DFT results

Task: estimate the RPBE on rescaled r2SCAN geometries result for P bound to the Ni vacancy in Ni3Al [No. 221] (8 Ni and 4 Al around the phosphorus atom) (remark: not checked against measurements; run without spin, though r2SCAN would give the crystal moments).
Answer: interstitial P–vacancy binding energy without zero-point correction (positive = attractive) 2.63 eV and P–vacancy binding energy (relative to interstitial P, positive for attraction, with r2SCAN ZPE correction) 2.68 eV